| formula | symmetry | case | functional | remark | result |
|---|---|---|---|---|---|
| monoclinic HfO2 | P21/c | In on Hf's site next to La on Hf's site | hybrid DFT (HSE06) | - | pairing energy (Fermi energy at mid-gap, isolated defects minus complex) -0.09 eV; pairing energy (Fermi energy at the conduction band edge, isolated defects minus complex) -0.09 eV |
| zircon (ZrSiO4) | - | nearest-neighbor Al_Si–V_O pair | PBE0 | - | pairing energy (Al_Si^{0} + V_O^{2+} ⇌ (Al_Si–V_O)^{2+}, isolated defects minus complex) 1.05 eV; pairing energy (Al_Si^{-} + V_O^{2+} ⇌ (Al_Si–V_O)^{+}, isolated defects minus complex) 1.07 eV; pairing energy (Al_Si^{-} + V_O^{+} ⇌ (Al_Si–V_O)^{0}, isolated defects minus complex) 0.84 eV; pairing energy (Al_Si^{-} + V_O^{0} ⇌ (Al_Si–V_O)^{-}, isolated defects minus complex) -0.18 eV; pairing energy (Al_Si^{-} + V_O^{-} ⇌ (Al_Si–V_O)^{2-}, isolated defects minus complex) -0.57 eV |
| α-quartz SiO2 | P3221 | P on Si's site next to P on Si's site | hybrid DFT (HSE06) | - | pairing energy (Fermi energy at the valence band edge, isolated defects minus complex) -1.32 eV; pairing energy (Fermi energy at mid-gap, isolated defects minus complex) -1.32 eV |
| baddeleyite (ZrO2) | - | nearest-neighbor N_O–F_i pair | DFT (r2SCAN) | N_O–F_i(+4) can rearrange into a lower defect; the host may rearrange around N_O–F_i(+4); N_O–F_i can rearrange into a lower defect; the host may rearrange around F_i(0); F_i can rearrange into a lower defect | pairing energy (N_O^{4+} + F_i^{0} ⇌ (N_O–F_i)^{4+}, isolated defects minus complex) 1.91 eV |
| zincite (ZnO) | - | nearest-neighbor Cl_O–In_Zn pair | hybrid DFT (HSE06) | - | pairing energy (Cl_O^{+} + In_Zn^{+} ⇌ (Cl_O–In_Zn)^{2+}, isolated defects minus complex) -0.76 eV |
| cubic Y2O3 | Ia-3 | Si on Y's site next to a vacancy of Y | hybrid DFT (HSE06) | - | pairing energy (Si_Y^{+} + V_Y^{3-} ⇌ (Si_Y–V_Y)^{2-}, isolated defects minus complex) 1.39 eV |
| 2H-AlN | - | nearest-neighbor B_Al–O_N pair | PBE0 | - | pairing energy (B_Al^{0} + O_N^{+} ⇌ (B_Al–O_N)^{+}, isolated defects minus complex) 0.85 eV; pairing energy (B_Al^{0} + O_N^{0} ⇌ (B_Al–O_N)^{0}, isolated defects minus complex) 1.41 eV; pairing energy (B_Al^{0} + O_N^{-} ⇌ (B_Al–O_N)^{-}, isolated defects minus complex) 1.31 eV |
| tetragonal GeO2 | - | nearest-neighbor F_O–Ga_Ge pair | DFT (r2SCAN) | - | pairing energy (F_O^{+} + Ga_Ge^{-} ⇌ (F_O–Ga_Ge)^{0}, isolated defects minus complex) 0.70 eV |
| beta-Si3N4 | P63/m | C on Si's site next to Ge on Si's site | hybrid DFT (HSE06) | - | pairing energy (Fermi energy at the valence band edge, isolated defects minus complex) 0.27 eV; pairing energy (Fermi energy at mid-gap, isolated defects minus complex) 0.15 eV; pairing energy (neutral pair from neutral constituents, isolated defects minus complex) 0.15 eV |
| theta-Al2O3 | C2/m | F on O's site next to Ga on Al's site | PBE0 | - | pairing energy (F_O^{+} + Ga_Al^{0} ⇌ (F_O–Ga_Al)^{+}, isolated defects minus complex) -0.03 eV; pairing energy (F_O^{-} + Ga_Al^{0} ⇌ (F_O–Ga_Al)^{-}, isolated defects minus complex) 1.75 eV |
| rutile SnO2 | P42/mnm | nearest-neighbor N_O–Nb_Sn pair | hybrid DFT (HSE06) | N_O–Nb_Sn(+6) may not be converged; the host may rearrange around N_O–Nb_Sn(+6); N_O(+5) can rearrange into a lower defect; N_O(+5) may not be converged; the host may rearrange around N_O(+5) | pairing energy (Fermi energy at the valence band edge, isolated defects minus complex) -0.27 eV |
| 2H-WS2 | P63/mmc | nearest-neighbor V_S–H_i pair | hybrid DFT (HSE06) | - | pairing energy (V_S^{0} + H_i^{+} ⇌ (V_S–H_i)^{+}, isolated defects minus complex) 1.41 eV; pairing energy (V_S^{0} + H_i^{0} ⇌ (V_S–H_i)^{0}, isolated defects minus complex) 2.16 eV; pairing energy (V_S^{-} + H_i^{0} ⇌ (V_S–H_i)^{-}, isolated defects minus complex) 2.32 eV |